Computed values

With r2SCAN, we obtain for AgSr (Cmcm, no. 63) an elastic constant C44 of 19.4 GPa, an elastic constant C55 of 16.9 GPa and an elastic constant C66 of 15.7 GPa.
With r2SCAN, we obtain for TaTlS3 (Pnma, no. 62) an elastic constant C44 of 16.4 GPa, an elastic constant C55 of 18.9 GPa and an elastic constant C66 of 21.8 GPa.
With r2SCAN+rVV10, we obtain for InBiTe (Pnma, no. 62) an elastic constant C11 of 53.3 GPa, an elastic constant C12 of 18.9 GPa, an elastic constant C13 of 19.7 GPa, an elastic constant C22 of 61.3 GPa, an elastic constant C23 of 21.5 GPa and an elastic constant C33 of 21.6 GPa.
With r2SCAN, we obtain for Au4Pt3Sr2 (Fmmm, no. 69) (remark: elastically unstable) an elastic constant C11 of 171 GPa, an elastic constant C12 of 80.0 GPa, an elastic constant C13 of 60.2 GPa, an elastic constant C22 of 175 GPa, an elastic constant C23 of 77.1 GPa and an elastic constant C33 of 193 GPa.
Calculations on IrY4Te2S (P2/m, no. 10) with r2SCAN+rVV10 yield an elastic constant C44 of 51.0 GPa, an elastic constant C55 of 39.9 GPa, an elastic constant C66 of 39.6 GPa, an elastic constant C15 of -11.6 GPa, an elastic constant C25 of 15.6 GPa and an elastic constant C35 of -2.8 GPa.
With r2SCAN, we obtain for HfSi2 (Fddd, no. 70) an elastic constant C44 of 77.0 GPa, an elastic constant C55 of 109 GPa and an elastic constant C66 of 102 GPa.
Calculations on YSeO3F (P-1, no. 2) with r2SCAN yield an elastic constant C11 of 145 GPa, an elastic constant C12 of 7.7 GPa, an elastic constant C13 of -7.1 GPa, an elastic constant C22 of 129 GPa, an elastic constant C23 of 19.0 GPa and an elastic constant C33 of 141 GPa.
With r2SCAN, we obtain for Ag4ZrMg5 (P4/mmm, no. 123) an elastic constant C11 of 104 GPa, an elastic constant C12 of 48.5 GPa, an elastic constant C13 of 59.7 GPa, an elastic constant C33 of 88.7 GPa, an elastic constant C44 of 59.1 GPa and an elastic constant C66 of 40.8 GPa.